First-principles data

r2SCAN+rVV10 predicts that TiCl2 in Fm-3m has a highest spin magnetic moment among all atomic sites of 1.715 μ_B.

DFT-PBEsol predicts that NiHfGe in F-43m, No. 216 (in the TiNiGe lattice) has a highest spin magnetic moment among all atomic sites of 0.000 μ_B.

revPBE gives titanium(II) fluoride in Fm-3m, No. 225 a highest spin magnetic moment among all atomic sites of 1.588 μ_B.